First-principles data

Within r2SCAN+rVV10, Ca1 Cu1 Te3 V1 (P21/m) is found to have a F_vib(50 K) of 22 meV per atom, a F_vib(100 K) of 16 meV per atom, a F_vib(200 K) of -10 meV per atom, a F_vib(298 K) of -47 meV per atom, a F_vib(600 K) of -206 meV per atom and a F_vib(1000 K) of -476 meV per atom.